Simulation summary

Cd4HgS2Se3 (Cm) | r2SCAN meta-GGA | directionally averaged hole effective mass (harmonic mean) 0.219 m_e
As2Se3 (C2/m), Na substituting for As (6-fold site), 1 in 12 | MS2 (remark: doubtful: it includes the strain energy of another functional's geometry) | ΔE_sub -0.46 eV
Sb2S2Te (R3m), Bi incorporated on the Sb sublattice (BiSb) (next to 3 S and 3 Te), site fraction 1/14 | HSE06+D3(BJ) (remark: doubtful: it includes the strain energy of another functional's geometry) | ΔE_sub -0.30 eV
Al3BP3As (Pmm2), (010) surface, 9.3 Å thick film | N12-SX | calculated minimum direct band gap 1.457 eV
Cd3Zn2Se2Te3 (R3m), (11-20) surface, 8.7 Å thick film | DFT (PBEsol) | surface energy σ 0.29 J m⁻²
CaIn2Ir4Ge4 (I-42m) | DFT (PBEsol) (remark: without LO-TO splitting) | ω_max(Γ) 306 cm-1
NaPSe3 (P-1), neutral Se vacancy defect (VSe) (site 1 of 3), 30-atom supercell | DD-PBE0 | calculated largest spacing between adjacent energy levels near the Fermi level 1.764 eV | calculated energy gap between occupied and unoccupied states 1.764 eV
LaIr2B2C (I4/mmm), (100) surface, 3.8 Å thick film | vdW-DF-cx (remark: doubtful: it includes the strain energy of another functional's geometry) | surface energy σ 2.57 J m⁻²
4Hb-TaS2 (P63/mmc), Sb substituting for Ta (site 1 of 2), 1 in 12 | MS-PBEl (remark: doubtful: it includes the strain energy of another functional's geometry) | ΔE_sub 3.97 eV
Ca4AuSnN2 (Amm2), (110) surface, 4.3 Å film | v2-sregTM | mean density of states in a window of roughly ±0.2 eV centred on E_F 0.478 states/eV per atom
Pt4S2Se3Te3 (P1), neutral S self-interstitial (S_i), 24-atom supercell | r²SCAN+D3(BJ) | max. displacement of host atoms 0.754 Å
Al4GaP3As2 (Cm), (010) surface, 3.9 Å thick film | DFT (PBEsol) | valence band maximum below the vacuum level 5.80 eV
MgZrRh (P4/nmm) | DFT (PBEsol) (remark: without LO-TO splitting) | ω_max(Γ) 301 cm-1
ScZrRuAg (P4mm), (110) surface, 4.5 Å thick film | HSE06 hybrid DFT (remark: doubtful: it includes the strain energy of another functional's geometry) | surface energy σ 1.42 J m⁻²
Cs2SnPbSe6 (P1) | HSE06 hybrid DFT (remark: doubtful: it relaxed to a cell whose proportions differ from the given one's by over 8%) | V/N 38.1 Å^3/atom
rocksalt barium polonide, (110) surface, 10.0 Å thick film | HSE06 hybrid DFT | surface energy σ 0.47 J m⁻²
LaScSe2 (R-3m), (11-20) surface, 11.9 Å film | HSE12s (remark: doubtful: it includes the strain energy of another functional's geometry) | surface energy σ 0.83 J m⁻²
CaCuSn (P31m), neutral Sn vacancy, 27-atom cell, from the pure elements | PET-OMAD-S (machine-learned potential) | defect formation energy 1.81 eV
Nb2Co3Cu (Ama2), (010) surface, 8.2 Å film | DFT (PBEsol) | mean density of states in a window of roughly ±0.2 eV centred on E_F 1.302 states/eV per atom | near-E_F spin polarization 0.69 % | largest local magnetic moment (spin contribution) 1.032 μ_B
Sr2ZnSi2O7 (P-421m), Mg substituting for Zn, 1 in 4 | HSE06 hybrid DFT | calculated largest spacing between adjacent energy levels near the Fermi level 5.903 eV | calculated energy gap between occupied and unoccupied states 5.903 eV
Ga2AlNAs2 (Cm) | MACE-MPA-0 (machine-learned potential) | formation energy per atom -0.35 eV per atom
Pd4Ag3 (I4/mmm) | PET-OMat-S (machine-learned potential) | V/N 16.3 Å^3/atom
Zn4Se3Te (Pmm2) | r²SCAN+D3(BJ) | lattice constant a 4.109 Å | b-axis length 8.204 Å | c-axis length 5.599 Å
Rb2GeClIBr2 (Immm) | PET-MAD-S 1.6 (machine-learned potential) (remark: doubtful: the cell and its end members may not have kept one structure) | formation energy referenced to the Immm phases of Rb2GeClBr3 and Rb2GeClI3 30.57 meV/atom